Simulation summary

formula  space group  case  functional  result
Zr2P2O  C2/m  -1% biaxial strain in the (100) plane  PBEsol  density of states within about 0.2 eV of the Fermi energy 0.176 states/eV per atom; E(ε) − E(0) 2.698 meV atom⁻¹; average in-plane stress (tensile positive) -2.409 GPa
MgRh5  P-62m  +2% biaxial strain in the (0001) plane  r2SCAN+D3(BJ)  density of states within about 0.2 eV of the Fermi energy 1.115 states/eV per atom; E(ε) − E(0) 13.49 meV atom⁻¹; average in-plane stress (tensile positive) 7.460 GPa
Sc2S  P4/nmm  -  optB88-vdW  density of states within about 0.2 eV of the Fermi energy 0.799 states/eV per atom
rock-salt ZrN  -  +0.8% biaxial strain in the (110) plane  LDA  density of states within about 0.2 eV of the Fermi energy 0.321 states/eV per atom; Fermi velocity averaged over the Fermi surface 10.37 10⁵ m/s; E(ε) − E(0) 2.181 meV atom⁻¹; average in-plane stress (tensile positive) 4.061 GPa
InAuNiSn  P3m1  -  HSEsol+SOC  density of states within about 0.2 eV of the Fermi energy 0.379 states/eV per atom; Fermi velocity averaged over the Fermi surface 9.897 10⁵ m/s
Sn3Ge4C  P3m1  at 6 GPa  BEEF-vdW  density of states within about 0.2 eV of the Fermi energy 0.123 states/eV per atom
Ir4Ni  Immm  -  PBEsol  density of states within about 0.2 eV of the Fermi energy 1.135 states/eV per atom; shear modulus (VRH average) 193.6 GPa; VRH Young's modulus 491.9 GPa; Poisson's ratio from the Hill-averaged bulk and shear moduli 0.271; v_L (polycrystal) 5.478 km s⁻¹; transverse wave speed c_T in a polycrystalline solid 3.072 km s⁻¹
RhIr7  Fm-3m  -  LDA  density of states within about 0.2 eV of the Fermi energy 0.922 states/eV per atom
NiAuIn4  P4/mmm  -  r2SCAN+rVV10  density of states within about 0.2 eV of the Fermi energy 0.344 states/eV per atom
ordered Sn0.5Ge0.5  Cm  -  HSE06  density of states within about 0.2 eV of the Fermi energy 0.335 states/eV per atom; Fermi velocity averaged over the Fermi surface 6.698 10⁵ m/s
SrCu  R-3m  -  HSE06  density of states within about 0.2 eV of the Fermi energy 0.399 states/eV per atom
Ba2Co2RhAuB4  C222  -  PBEsol  density of states within about 0.2 eV of the Fermi energy 0.426 states/eV per atom; shear modulus (VRH average) 55.79 GPa; VRH Young's modulus 140.7 GPa; Poisson's ratio from the Hill-averaged bulk and shear moduli 0.261; v_L (polycrystal) 4.751 km s⁻¹; transverse wave speed c_T in a polycrystalline solid 2.702 km s⁻¹
LaScNi2Sn2  P-3m1  -  PBEsol  density of states within about 0.2 eV of the Fermi energy 0.490 states/eV per atom
TaCoGe  P4/nmm  -  r2SCAN  density of states within about 0.2 eV of the Fermi energy 0.364 states/eV per atom
WNi2Al3  P4/mmm  -  HSE03+SOC  density of states within about 0.2 eV of the Fermi energy 0.269 states/eV per atom
Ta3V  P2/m  -  PBEsol  density of states within about 0.2 eV of the Fermi energy 1.479 states/eV per atom; Fermi velocity averaged over the Fermi surface 3.676 10⁵ m/s; isotropically averaged Drude plasma energy 7.414 eV; orientation-averaged ρλ product 4.608 10⁻¹⁶ Ω m²
PdCu4Sb  F-43m  +3.38% shear strain between [001] and [110]  LDA  density of states within about 0.2 eV of the Fermi energy 0.403 states/eV per atom; E(ε) − E(0) 2.589 meV atom⁻¹; shear stress τ 1.902 GPa
Ga4BP4Sb  R3m  at 6 GPa  rev-vdW-DF2  density of states within about 0.2 eV of the Fermi energy 0.118 states/eV per atom
ordered Hf0.5Zr0.5B2  P6/mmm  -  AM05  density of states within about 0.2 eV of the Fermi energy 0.096 states/eV per atom
Sc6O  P-31m  -1.5% uniaxial strain along [0001]  HSE06  density of states within about 0.2 eV of the Fermi energy 1.067 states/eV per atom; E(ε) − E(0) 2.053 meV atom⁻¹; axial stress under uniaxial loading (tensile positive) -2.015 GPa
Y2SnSe  R-3m  -  optB88-vdW  density of states within about 0.2 eV of the Fermi energy 0.367 states/eV per atom; Fermi velocity averaged over the Fermi surface 4.288 10⁵ m/s
Ca3MgCu2  P4/mmm  +1% biaxial strain in the (100) plane  HSE06  density of states within about 0.2 eV of the Fermi energy 0.672 states/eV per atom
ScLaYAg  P4mm  -  HSE06  density of states within about 0.2 eV of the Fermi energy 0.991 states/eV per atom
ScTiZn4Al2  P4/mmm  -  PBEsol  density of states within about 0.2 eV of the Fermi energy 0.651 states/eV per atom; spin polarization near E_F 16.03 %; C11 147.1 GPa; C12 54.04 GPa; C13 91.27 GPa; C33 121.6 GPa